Simulation summary

PBEsol run on BiAlB2O6 (C2), Ge substituting for Al, 1 in 4 finished: lattice parameter a = 7.185 Å, unit-cell edge length b = 5.969 Å, c-axis lattice parameter = 7.005 Å, average distance from the impurity site to the 4 nearest atoms = 1.752 Å, volume change per atom = 1.220 %